Calculations on Be2GaSi2N5 (space group Cc, No. 9) with r2SCAN meta-GGA yield a mean atomic volume of 8.9 Å³/atom.

Calculations on HgAl2SiAs4 (space group I-4, No. 82) with G0W0 from r2SCAN (with r2SCAN's spin-orbit coupling added) yield a calculated spin-orbit-corrected G0W0 minimum direct gap of 1.53 eV and a calculated minimum direct gap minus fundamental gap from G0W0 with spin-orbit coupling of 0.00 eV.

With r2SCAN meta-GGA, we obtain for the (100) surface of Mn2TaGa (space group Fm-3m) a surface energy σ of 1.97 J/m^2.

Calculations on ThPdSn (space group F-43m, No. 216) with r2SCAN meta-GGA yield a calculated lowest direct bandgap of 0.66 eV.

With r2SCAN+rVV10, we obtain for the (11-2) facet of LaSe2 (space group P2_1/c, No. 14) a surface energy σ of 0.76 J/m^2.

With r2SCAN meta-GGA, we obtain for Hf2MnIr (space group Fm-3m, No. 225) a net spin moment of 0.00 μB/atom.

Calculations on Re2BC (space group P-3m1, No. 164) with DFT (PBEsol) yield a net spin moment of 0.00 μB/atom.

Calculations on the (10-1) facet of TaSb2 (space group C2/m, No. 12) with r2SCAN meta-GGA yield a surface energy σ of 0.89 J/m^2.

With r2SCAN meta-GGA, we obtain for TaAu2 (space group I4/mmm, No. 139) an enthalpy of formation of -0.08 eV per atom.

With r2SCAN+U, we obtain for NaCrF6 (space group R-3, No. 148) a shear modulus G of 9 GPa and a Young's modulus of 21 GPa.

Calculations on inverse spinel Mg2TiO4 (space group Imma, No. 74) with DFT (PBEsol) yield an enthalpy of formation of -2.93 eV per atom. Experimentally, Mg2TiO4 (Fd-3m) has a formation enthalpy of -3.2041 eV/atom (298 K).

With r2SCAN meta-GGA, we obtain for K7Sc2In7O16 (space group R3m, No. 160) a net spin moment of 0.00 μB/atom.